Computed values

1. NiAsTe (space group Pmn21): SevenNet-l3i5 (machine-learned potential) lowest ω_opt(Γ) (< 0 if imaginary) 77.87 cm⁻¹
2. B2 AlPt: DFT (r2SCAN) lowest ω_opt(Γ) (< 0 if imaginary) 221.6 cm⁻¹
3. tetragonal HfS4Sn (space group I-4): PET-MAD-S 1.6+D3(BJ) (machine-learned potential) lowest ω_opt(Γ) (< 0 if imaginary) 80.01 cm⁻¹
4. monoclinic Ba2O8Sn3 (space group C2/m), +1.5% (001) biaxial strain, out-of-plane dimension fixed: HISS lowest ω_opt(Γ) (< 0 if imaginary) 100.4 cm⁻¹
5. trigonal AlCo2Si2 (space group P-3m1), -0.75% isotropic strain within the (10-10) plane: DFT (r2SCAN) lowest ω_opt(Γ) (< 0 if imaginary) 221.6 cm⁻¹
6. tetragonal As4Hg2SiSn (space group I-4): SG4 lowest ω_opt(Γ) (< 0 if imaginary) 19.11 cm⁻¹
7. orthorhombic GaSe2Y3 (space group Immm): PET-OMAD-S (machine-learned potential) lowest ω_opt(Γ) (< 0 if imaginary) 84.49 cm⁻¹
8. trigonal CdPbS3Sn (space group P3m1), -0.75% isotropic strain within the (0001) plane: HISS lowest ω_opt(Γ) (< 0 if imaginary) 20.78 cm⁻¹